At the r2SCAN+rVV10 level, Ag2SnTe2 in R-3m shows a formation energy of -0.1 eV/atom. At the r²SCAN level, SO3 in Cc shows a formation energy of -1.1 eV/atom. As measured, SO3 (α) has a formation enthalpy of -454.5 kJ/mol (298 K). At the r²SCAN level, MnHg7O2 in No. 12 shows a formation energy of -0.6 eV/atom. According to PBE, Cs4Pd2Sn9 in No. 107 has a formation energy of -0.3 eV/atom. According to PBE, ZrCo5 in F-43m has a formation energy of -0.2 eV/atom. According to r²SCAN, Na8Se3S in No. 221 has a formation energy of -1.3 eV/atom. At the r2SCAN+rVV10 level, CoWCl7 in No. 131 shows a formation energy of -1.0 eV/atom. According to HSEsol, LiSrGeSe3 in No. 162 has a formation energy of -1.2 eV/atom.